Computed values

| crystal | symmetry | case | method | remark | result |
|---|---|---|---|---|---|
| rutile TiO<sub>2</sub> | No. 136 | iron dopant on a titanium site (FeTi), charge -2, spin 2, about D2h symmetry, nucleus: Fe with 6 O at 2.04 to 2.10 Å, part of the defect and with the most spin | DD-PBE0 on HSE06 geometries | - | spin-up minus spin-down electron count in the atom's Voronoi cell 3.658 electrons |
| charge-compensated Ca-doped tetragonal Hf<sub>0.5</sub>Zr<sub>0.5</sub>O<sub>2</sub> (P42/nmc) with Ca on 9.38% of cation sites and vacancies on 4.69% of O sites | - | stress-free, one quasi-random Zr15Hf14Ca3O61 cell | hybrid DFT (HSE06) | not checked against measurements; the tetragonal cell is distorted, and is tetragonal only on average; nearer to cubic than to tetragonal | calculated electronic band gap (counting any defect levels) 5.51 eV |
| an SnS-type monolayer of GeS | - | at +4% strain along the armchair axis with the other axis held, in a form with the polar displacement turned along the zigzag axis, on the polar form's lattice | DFT (LDA) | not checked against measurements | relative energy E<sub>rel</sub> with the polar configuration as reference 169.23 meV per 4-atom cell |
| the reaction Al(C2H5)Cl* → AlCl* + C2H5* on Al/Ni-terminated NiAl(110) | - | - | RPBE//rev-vdW-DF2 | - | activation energy (E<sub>a</sub>) relative to the adsorbed reactant state 0.86 eV |
| SiOCH model surface of methylated a-SiO<sub>2</sub> (2.8 Si-CH<sub>3</sub>/nm², 1.4 OH/nm²) | - | reaction O-H* + Si(nPr)(OMe)3 → O-Si(nPr)(OMe)2* + MeOH (Si(nPr)(OMe)3 = trimethoxy(propyl)silane), 1.45 nm² cell, gas at 10 Pa | transition-state theory on HSE06-D3(BJ)//r2SCAN+rVV10 | r2SCAN+rVV10 missed its lab check on sticking probabilities; one patch of a glass that a learned potential made; the saddle covers only part of the step; the slab may have a lower form | Arrhenius activation energy at 250 °C, relative to the adsorbed state 1.26 eV; log10 of the rate constant from the adsorbed state in s⁻¹ at 250 °C -1.5; log10(k<sub>rev</sub>/s⁻¹) at 250 °C -3.0; log10 of the probability of reaction per gas-surface collision at 250 °C -11.4 |
| a Si dangling bond (backed by three Si) near the interface of HfSiO4 on Si(001) | - | 0.5 Å into the Si from interface 2, the lower (001) face of Si against HfSiO4, total charge +1, reaction: Si-H + H on an anion → bare Si + H2 | HISS + transition-state theory with a kT/h prefactor | one path at one site in one model; the H2 is bound to the site; the reactants have a lower arrangement; the same calculation in HSE06 missed its lab check | log10(k<sub>forward</sub> [s⁻¹]), ZPE included, at 125 °C -1.9; log10(k<sub>forward</sub> [s⁻¹]), ZPE included, at 400 °C 4.4 |
| trigonal YOF | - | sulfur dopant on an oxygen site (SO) | hybrid DFT (HSE06) | a further charge may be stable | most positive thermodynamically stable charge state 6 e |
| lutetium-doped wurtzite GaN (8.33% of cation sites) | - | stress-free, one quasi-random Ga44Lu4N48 cell, uniform polarization reversal through the layered hexagonal structure | DFT (r2SCAN) | not checked against measurements | ferroelectric switching barrier 422.9 meV per formula unit; E<sub>reversed</sub> − E<sub>initial</sub> (dopants fixed in place) 0.1 meV per formula unit; c-axis spontaneous polarization, half the polarization change on switching 128.2 μC/cm² |
| single W atom on freestanding graphene containing a V6 pore (one missing hexagon) | - | - | rev-vdW-DF2 on r2SCAN+rVV10 geometries | the same calculation in r2SCAN+rVV10 missed its lab check | adsorption energy at the most stable site, relative to the isolated atom (positive = bound) 10.04 eV; ΔE<sub>min</sub> (ref. adatom on pristine sheet) -9.37 eV |
| vitreous Si<sub>2</sub>N<sub>2</sub>O | - | reaction Si-O + HF → Si-F + H-O of one molecule with one Si-O bond, mean over 3 typical bonds | r2SCAN+rVV10 | this method missed its lab check on reaction energies; a learned potential made the glass; at some sites the attacked bond doesn't fully break | E(product) − E(empty glass) − E(free molecule) 1.05 eV |
| gas-phase reaction Ru(C2H5)Cp(CO) + Si(NH2)4 → RuH(NHSi(NH2)3)(C2H5)Cp(CO) | - | second reactant: a molecular model of an amino group; surface modeled: silicon nitride | ωB97X-D3(BJ) | a species has a lower, rearranged form | reaction entropy change ΔS at 298 K and a pressure of 1 bar -176.3 J/(mol K); ΣZPE(products) − ΣZPE(reactants) 2.2 kJ mol⁻¹ |
| GaF<sub>3</sub>(01-12), fivefold site | - | reaction Ga(OCH3)* + F* + CH3OH(g) → Ga(OCH3)2* + HF(g) at a top Ga atom (originally bonded to 5 F), 2.01 nm² cell | RPBE//r2SCAN+rVV10 | not checked against measurements; a state may be metastable | energy of reaction for ligand uptake 0.73 eV |